Simulation summary

At the DFT (PBEsol) level, ThHgF6 in P2_1/m shows a ρ_calc of 8.47 g/cm^3. According to hybrid DFT (HSE06), Sr2CuTaO6 in I4/m has an atomic volume of 12.1 Å3/atom. According to DFT (r2SCAN), AcSF in P4/nmm has an atomic volume of 21.1 Å3/atom. According to DFT (r2SCAN), CuNa2IO6 in P2_1/c has a ΔE_f of -0.87 eV per atom.